Within transition-state theory on r2SCAN+rVV10 (no better than guessing on published processes), the initial uptake of MoCl5 after the inhibitor pinacolborane (100 Pa; a full layer wherever it stays) on clean molybdenum (110) versus OH-terminated amorphous SiO2 (4.1 OH/nm²) (precursor partial pressure 10 Pa) (remark: this method missed its lab check on sticking probabilities; first steps on ideal surfaces, not a film's selectivity; one patch of a glass that a learned potential made; the limits are for a further step that takes 1 s or no time; the slab has a lower form; this approach missed its lab check on selectivity; uptake on Mo(110) is rough; uptake on SiO2 is rough) is found to have a lower limit of log10 of the uptake-rate ratio Mo(110)/SiO2 at 400 °C of -0.2 and an upper bound on log10 of the uptake-rate ratio, Mo(110) to SiO2, at 400 °C of 1.8.